With r2SCAN, we obtain for LaFeRu (space group Imma) a mean La Bader volume of 20.0 Å3, a mean Fe Bader volume of 14.9 Å3 and a mean Ru Bader volume of 20.5 Å3.
Calculations on Cu5AuGa2 (space group I4/mmm) with r2SCAN yield a mean Cu Bader volume of 12.1 Å3, a mean Au Bader volume of 18.1 Å3 and a mean Ga Bader volume of 13.0 Å3.
Calculations on BaCa2LaCu (space group P4/mmm) with r2SCAN yield a mean Ba Bader volume of 44.2 Å3, a mean Ca Bader volume of 22.5 Å3, a mean La Bader volume of 55.2 Å3 and a mean Cu Bader volume of 53.5 Å3.
With r2SCAN, we obtain for CaCu2As2 (space group I4/mmm) a mean Ca Bader volume of 13.9 Å3, a mean Cu Bader volume of 14.0 Å3 and a mean As Bader volume of 23.6 Å3.
With r2SCAN+rVV10, we obtain for Rb6BrF5 (space group C2/m) a mean Rb Bader volume of 26.7 Å3, a mean Br Bader volume of 40.8 Å3 and a mean F Bader volume of 19.1 Å3.
With r2SCAN, we obtain for ScHf2Zr4Ti (space group P4/mmm) a mean Sc Bader volume of 13.2 Å3, a mean Hf Bader volume of 28.7 Å3, a mean Zr Bader volume of 22.9 Å3 and a mean Ti Bader volume of 17.0 Å3.
Calculations on MnSiS4 (space group C2/m) with r2SCAN+rVV10 yield a mean Mn Bader volume of 8.9 Å3, a mean Si Bader volume of 5.3 Å3 and a mean S Bader volume of 23.9 Å3.
With r2SCAN, we obtain for BaCu2Se2 (space group P-3m1) a mean Ba Bader volume of 26.1 Å3, a mean Cu Bader volume of 15.5 Å3 and a mean Se Bader volume of 28.2 Å3.